Calculations on Ba2CeS6W (P4/mmm, tetragonal) with r2SCAN meta-GGA (remark: doubtful) yield a mean density of states in a window of roughly ±0.2 eV centred on EF of 0.468 states/eV per atom.

With DFT (PBE), we obtain for IrPt3Si4 (Pm, monoclinic) (+3% shear strain between [001] and [010]) a mean density of states in a window of roughly ±0.2 eV centred on EF of 0.247 states/eV per atom, a strain energy per atom of 4.355 meV/atom and a shear stress of 3.062 GPa.

With DFT (PBE), we obtain for CNbV (P3m1, trigonal) a mean density of states in a window of roughly ±0.2 eV centred on EF of 0.574 states/eV per atom and an average Fermi velocity of 2.359 10⁵ m/s.

Calculations on GeHf3Si3Ta (Pm, monoclinic) with vdW-DF-cx (remark: doubtful: the cells may differ in a second way, such as a distortion that only some of them made, so their differences needn't come from the stated change) yield a mean density of states in a window of roughly ±0.2 eV centred on EF of 0.391 states/eV per atom.

With DFT (PBEsol), we obtain for LaCu (Pm-3m) a mean density of states in a window of roughly ±0.2 eV centred on EF of 1.046 states/eV per atom, an average Fermi velocity of 4.616 10⁵ m/s, a Hill-averaged shear modulus GH of 18.38 GPa, an E_Hill of 49.96 GPa, an elastic constant C11 of 77.12 GPa and an elastic constant C12 of 50.16 GPa.

Calculations on NiPS3 (C2/m, monoclinic) (+3.6% uniaxial strain along [010]) with PBE+D3(BJ) (remark: not the ground state; doubtful: the average over energy may be far from the value at the Fermi level itself, and can even change the other way) yield a mean density of states in a window of roughly ±0.2 eV centred on EF of 0.301 states/eV per atom.

Calculations on C2GePb3 (P3m1, trigonal) (+4.5% uniaxial strain along [0001]) with r2SCAN+rVV10 yield a mean density of states in a window of roughly ±0.2 eV centred on EF of 0.285 states/eV per atom.

With DFT (PBEsol), we obtain for C2TaTi (R-3m, rhombohedral) (-3% biaxial strain in the (0001) plane) a mean density of states in a window of roughly ±0.2 eV centred on EF of 0.291 states/eV per atom, an average Fermi velocity of 6.972 10⁵ m/s, a strain energy per atom of 39.37 meV/atom and an average in-plane stress (σxx + σyy)/2 (tensile > 0) of -20.79 GPa.

With r2SCAN meta-GGA, we obtain for Pd2Ni2SiGe3 (Pm) (+3% biaxial strain in the (001) plane) a mean density of states in a window of roughly ±0.2 eV centred on EF of 0.281 states/eV per atom.

With DFT (PBE), we obtain for CGePbSn (P-4m2, tetragonal) (-2.4% biaxial strain in the (001) plane, other dimensions held) (remark: doubtful) a mean density of states in a window of roughly ±0.2 eV centred on EF of 0.215 states/eV per atom and a strain energy per atom of 12.69 meV/atom.

Calculations on Cu2Pt (C2/m, monoclinic) with DFT (PBE) yield a mean density of states in a window of roughly ±0.2 eV centred on EF of 0.472 states/eV per atom.

With LAK, we obtain for Ag7AuBiIn (Pm, monoclinic) a mean density of states in a window of roughly ±0.2 eV centred on EF of 0.290 states/eV per atom.

Calculations on CHfNSi (P4/mmm, tetragonal) with r2SCAN meta-GGA yield a mean density of states in a window of roughly ±0.2 eV centred on EF of 0.259 states/eV per atom and an average Fermi velocity of 8.736 10⁵ m/s.

Calculations on La2AgZnSb4 (P-4m2) (-3% biaxial strain in the (001) plane) with LAK yield a mean density of states in a window of roughly ±0.2 eV centred on EF of 0.197 states/eV per atom.

With r2SCAN meta-GGA, we obtain for AgCo3 (P-6m2, hexagonal) a mean density of states in a window of roughly ±0.2 eV centred on EF of 0.792 states/eV per atom, an average Fermi velocity of 3.263 10⁵ m/s, an electron spin polarization in an energy window around EF of -67.80 % and a maximum site-projected spin moment of 1.932 Bohr magnetons.

Calculations on N2NbTi (P4/mmm, tetragonal) (-2.4% biaxial strain in the (001) plane, other dimensions held) with DFT (PBEsol) yield a mean density of states in a window of roughly ±0.2 eV centred on EF of 0.428 states/eV per atom, an average Fermi velocity of 8.168 10⁵ m/s, a strain energy per atom of 31.16 meV/atom and an average in-plane stress (σxx + σyy)/2 (tensile > 0) of -22.19 GPa.